Computed values

dissociation of adsorbed SiCl₄ into SiCl₃* and Cl* on Si-terminated TiSi₂(111) (C54 structure) bearing 10.3 Cl atoms per nm², surface cell area 1.36 nm² by rev-vdW-DF2 (remark: the layer has a lower arrangement that the search missed; the barrier may be too high, as the path starts above the reactants' lowest state; the surface itself rearranges; counts from the reactant's rearranged layer; the top may be too high, as its layer is in a higher form than the reactant's; may include a further rebuilding of the surface; the barrier may be too low, as DFT didn't follow the whole path) -> breaking Si-Cl bond distance at the TS 2.85 angstrom, imaginary frequency of the transition state (magnitude, rigid slab) 53 1/cm, net QTAIM charge on the adsorbate in the transition state -0.55 e, ΔE_ZPE‡ for the forward reaction -0.04 eV
SiBrCl₃* scission to SiBrCl₂* + Cl* on Si-terminated ZrSi₂ (021) (axis convention c < a < b) by rev-vdW-DF2 (remark: DFT didn't follow the whole path) -> breaking Si-Cl bond distance at the TS 2.08 angstrom, imaginary frequency of the transition state (magnitude, rigid slab) 83 1/cm, net QTAIM charge on the adsorbate in the transition state -0.19 e, ΔE_ZPE‡ for the forward reaction -0.02 eV